PW91 run on NbTi3Si3Ge (space group Pm) finished: calculated band-gap energy = 0.00 eV